Calculated properties

Ga2TeSe (space group P3m1) by MS-B86bl -> electron effective mass 0.14 m_0